Rh6PtZn (space group C2/m); r²SCAN; Drude plasma energy ħΩ_p: 3.55 eV; root-mean-square Fermi velocity: 2.50 ×10⁵ m/s; product of resistivity and mean free path: 10.9 ×10⁻¹⁶ Ω m²; min. plasma freq.: 3.15 eV; max. plasma freq.: 3.77 eV; figure of merit ρλ along the optimal transport axis: 9.58 ×10⁻¹⁶ Ω m²
MnPd8Sn2 (space group Immm); r²SCAN; Drude plasma energy ħΩ_p: 4.18 eV; root-mean-square Fermi velocity: 5.67 ×10⁵ m/s; product of resistivity and mean free path: 17.2 ×10⁻¹⁶ Ω m²; min. plasma freq.: 3.85 eV; max. plasma freq.: 4.36 eV; figure of merit ρλ along the optimal transport axis: 15.4 ×10⁻¹⁶ Ω m²